DFT results

At the r2SCAN+rVV10 level, MgBeTe2 (P41212) shows a heat of formation of -0.66 eV per atom.

At the r2SCAN meta-GGA level, GeRu2O5 (P-1) (no spin) shows a heat of formation of -1.15 eV per atom.

At the r2SCAN meta-GGA level, Ti4CoIr (P4/mmm) shows a heat of formation of -0.46 eV per atom.

At the r2SCAN meta-GGA level, KLaSi (P4/nmm) shows a heat of formation of -0.26 eV per atom.

According to r2SCAN meta-GGA, ordered Mg0.75Zn0.25O (P-6m2) has a heat of formation of -2.58 eV per atom.

According to r2SCAN meta-GGA, VCu (Cmmm) has a heat of formation of 0.01 eV per atom.

At the r2SCAN meta-GGA level, Ag4RuO5 (P-1) shows a heat of formation of -0.46 eV per atom.

At the HSE06 hybrid DFT level, NiPtS2 (Pmna) shows a heat of formation of -0.63 eV per atom.

At the r2SCAN meta-GGA level, PdAgGa2 (P-3m1) shows a heat of formation of -0.21 eV per atom.

At the r2SCAN+rVV10 level, IrTeF7 (C2/m) shows a heat of formation of -1.88 eV per atom.

At the HSE06 hybrid DFT level, Fe8Ti3O18 (C2/m) shows a heat of formation of -2.15 eV per atom.

At the r2SCAN meta-GGA level, V2GaSn (P4/nmm) shows a heat of formation of -0.06 eV per atom.

According to r2SCAN meta-GGA, Sc2NbO5 (P21/c) has a heat of formation of -3.41 eV per atom.

At the r2SCAN+rVV10 level, SnSe7 (P1) shows a heat of formation of -0.14 eV per atom.

At the r2SCAN meta-GGA level, RbSnSb (P63mc) shows a heat of formation of -0.43 eV per atom.

At the r2SCAN meta-GGA level, BaBi2O6 (P-31m) shows a heat of formation of -1.49 eV per atom.

At the r2SCAN meta-GGA level, Al2C (P-3) shows a heat of formation of -0.12 eV per atom.

According to r2SCAN meta-GGA, MnNb2N3 (P63/mmc) has a heat of formation of -1.07 eV per atom.

According to r2SCAN meta-GGA, HgIn2GeAs4 (Pmn21) has a heat of formation of -0.18 eV per atom.

According to r2SCAN meta-GGA, Ta3Mo3C (P4mm) (no spin) has a heat of formation of -0.25 eV per atom.

At the r2SCAN+rVV10 level, Cu2Sn2O5 (P1) shows a heat of formation of -1.42 eV per atom.

According to r2SCAN+rVV10, YMg3AsP2 (Pnma) has a heat of formation of -1.02 eV per atom.

At the r2SCAN meta-GGA level, Ti7B12 (Immm) shows a heat of formation of -1.07 eV per atom.

According to HSE06 hybrid DFT, Sr2MnRuO6 (P2/c) has a heat of formation of -2.06 eV per atom.